First-principles data

gas-phase dissociation Hdmpd → CH3CCHC(CH2)CH3 + CH3, parent molecule: 2,4-dimethyl-1,3-pentadiene by B2GP-PLYP-D3(BJ)//ωB97X-D3(BJ) (remark: not checked against measurements) -> bond dissociation energy D_0 4.02 eV
unimolecular decomposition of POBr$_{2}$(g) to PBr$_{2}$(g) and O(g) by PBE0-D3(BJ)//ωB97X-D3(BJ) (remark: not checked against measurements) -> bond dissociation energy D_0 4.78 eV
unimolecular decomposition of GeCl$_{2}$(C$_{2}$H$_{4}$)(g) to GeCl(C$_{2}$H$_{4}$)(g) and Cl(g) by PBE0-D3(BJ)//ωB97X-D3(BJ) (remark: not checked against measurements) -> bond dissociation energy D_0 3.54 eV
gas-phase dissociation BMe(OtBu) → B(OtBu) + CH3 by CCSD(T)//ωB97X-D3(BJ) (remark: not checked against measurements) -> bond dissociation energy D_0 2.23 eV
the gas-phase dissociation NiPr → (CH3)2CN + H, parent molecule: isopropylnitrene by ωB97M-V//ωB97X-D3(BJ) (remark: not checked against measurements) -> bond dissociation energy D_0 1.15 eV
unimolecular decomposition of RuOBr$_{3}$(g) to RuBr$_{3}$(g) and O(g) by PBE0-D3(BJ)//ωB97X-D3(BJ) (remark: not checked against measurements) -> bond dissociation energy D_0 4.09 eV
gas-phase dissociation GeH2(NHMe2) → GeH(NHMe2) + H by B2GP-PLYP-D3(BJ)//ωB97X-D3(BJ) (remark: not checked against measurements) -> bond dissociation energy D_0 2.95 eV
gas-phase dissociation ZnMe(nBu) → Zn(nBu) + CH3 by PBE0-D3(BJ)//ωB97X-D3(BJ) (remark: not checked against measurements) -> bond dissociation energy D_0 3.00 eV
gas-phase dissociation RuCp(CO)2 → RuCp(CO) + CO by ωB97M-V//ωB97X-D3(BJ) (remark: not checked against measurements; far from the other functionals) -> bond dissociation energy D_0 2.12 eV
unimolecular decomposition of ZrI$_{2}$(g) to ZrI(g) and I(g) by B2GP-PLYP-D3(BJ)//ωB97X-D3(BJ) (remark: not checked against measurements; a ground state's spin is unsure) -> bond dissociation energy D_0 4.05 eV
gas-phase dissociation ZnEt(OSiH3) → ZnEt + SiH3O by B2GP-PLYP-D3(BJ)//ωB97X-D3(BJ) (remark: not checked against measurements) -> bond dissociation energy D_0 4.69 eV
gas-phase dissociation Sn(acac) → Sn + acac, acac: acetylacetonato by r2SCAN-D4//ωB97X-D3(BJ) (remark: not checked against measurements; an atom's spin-orbit lowering may be too small) -> bond dissociation energy D_0 3.61 eV
unimolecular decomposition of TaF$_{2}$(OH)(g) to TaF(OH)(g) and F(g) by ωB97M-V//ωB97X-D3(BJ) (remark: not checked against measurements; a ground state's spin is unsure) -> bond dissociation energy D_0 6.77 eV
Cu + S dissociation channel of the isolated CuS molecule by r2SCAN-D4//ωB97X-D3(BJ) (remark: not checked against measurements) -> bond dissociation energy D_0 3.18 eV
gas-phase dissociation Me2CO → CH3CO + CH3, parent molecule: acetone by B2GP-PLYP-D3(BJ)//ωB97X-D3(BJ) (remark: not checked against measurements) -> bond dissociation energy D_0 3.47 eV
the gas-phase dissociation ZnCl2(NMe3) → ZnCl2 + NMe3 by r2SCAN-D4//ωB97X-D3(BJ) (remark: not checked against measurements) -> bond dissociation energy D_0 1.09 eV
gas-phase dissociation PtHMe3 → PtHMe2 + CH3 by B2GP-PLYP-D3(BJ)//ωB97X-D3(BJ) (remark: not checked against measurements) -> bond dissociation energy D_0 1.87 eV
unimolecular decomposition of AsI$_{2}$(g) to AsI(g) and I(g) by ωB97M-V//ωB97X-D3(BJ) (remark: not checked against measurements) -> bond dissociation energy D_0 1.88 eV
unimolecular decomposition of MoO$_{2}$Br$_{2}$(g) to MoO$_{2}$Br(g) and Br(g) by PBE0-D3(BJ)//ωB97X-D3(BJ) (remark: not checked against measurements) -> bond dissociation energy D_0 3.61 eV
the gas-phase dissociation Zn(acac)2 → Zn(acac) + acac, acac: acetylacetonato by r2SCAN-D4//ωB97X-D3(BJ) (remark: not checked against measurements) -> bond dissociation energy D_0 4.20 eV
the gas-phase dissociation FeO2 → FeO + O by CCSD(T)//ωB97X-D3(BJ) (remark: not checked against measurements; some of this molecule's thresholds have a large triples correction; a ground state's spin is unsure) -> bond dissociation energy D_0 4.35 eV
unimolecular gas-phase decomposition of Si(NH$_{2}$) to Si + NH$_{2}$ by CCSD(T)//ωB97X-D3(BJ) (remark: not checked against measurements) -> bond dissociation energy D_0 4.34 eV
gas-phase dissociation NEtMe2 → (CH3)2NCHCH3 + H, parent molecule: ethyldimethylamine by ωB97M-V//ωB97X-D3(BJ) (remark: not checked against measurements) -> bond dissociation energy D_0 3.84 eV
reaction RuI(CO)$_{2}$(g) → RuI(CO)(g) + CO(g) by r2SCAN-D4//ωB97X-D3(BJ) (remark: not checked against measurements; a ground state's spin is unsure) -> bond dissociation energy D_0 2.54 eV
the gas-phase dissociation nPrNH2 → CH3CH2CH2NH + H, parent molecule: propylamine by B2GP-PLYP-D3(BJ)//ωB97X-D3(BJ) (remark: not checked against measurements) -> bond dissociation energy D_0 4.11 eV
gas-phase dissociation SiMe2Cl2 → SiMeCl2 + CH3 by CCSD(T)//ωB97X-D3(BJ) (remark: not checked against measurements) -> bond dissociation energy D_0 3.99 eV
gas-phase dissociation SiEt2Cl → SiEtCl + C2H5 by PBE0-D3(BJ)//ωB97X-D3(BJ) (remark: not checked against measurements) -> bond dissociation energy D_0 2.35 eV
the gas-phase dissociation MnO → Mn + O by r2SCAN-D4//ωB97X-D3(BJ) (remark: not checked against measurements) -> bond dissociation energy D_0 4.82 eV
unimolecular decomposition of GeH$_{2}$Cl(g) to GeH$_{2}$(g) and Cl(g) by r2SCAN-D4//ωB97X-D3(BJ) (remark: not checked against measurements) -> bond dissociation energy D_0 3.27 eV
reaction BF$_{2}$(NH$_{2}$)(g) → BF$_{2}$(g) + NH$_{2}$(g) by B2GP-PLYP-D3(BJ)//ωB97X-D3(BJ) (remark: not checked against measurements) -> bond dissociation energy D_0 5.76 eV
reaction P(OH)$_{3}$(g) → P(OH)$_{2}$(g) + OH(g) by r2SCAN-D4//ωB97X-D3(BJ) (remark: not checked against measurements) -> bond dissociation energy D_0 4.31 eV
unimolecular decomposition of IrF$_{2}$(g) to IrF(g) and F(g) by PBE0-D3(BJ)//ωB97X-D3(BJ) (remark: not checked against measurements) -> bond dissociation energy D_0 4.87 eV